DFT results

MS-B86bl predicts that a (11-20)-oriented rhombohedral SrPuO4 surface (space group R-3m, #166) (7.8 Å thick layer) (remark: doubtful) has a density of states N(E) averaged over approximately EF ± 0.2 eV of 0.483 states/eV per atom and an electron spin polarization in an energy window around EF of 100 %.

vdW-DF-cx gives a (100)-oriented tetragonal CaFePN surface (space group P4/nmm, #129) (3.6 Å thick layer) a net spin moment of 0.37 μB per atom.